Calculations on Hf on La's site next to a vacancy of La in hexagonal La2O3 (P-3m1) (charge -3, spin 1/2, about C1 symmetry, nucleus: La with 7 O at 2.38 to 2.82 Å, with the most spin) with HSE06 (remark: not fully relaxed; probably depends on the cell's size; the isotropic part lacks core polarization) yield a ¹³⁹La A-tensor principal component (smallest in magnitude) of 2.15 MHz, an intermediate-magnitude principal value of the ¹³⁹La hyperfine tensor of 3.37 MHz and a largest-magnitude principal value of the ¹³⁹La hyperfine tensor of 24.2 MHz.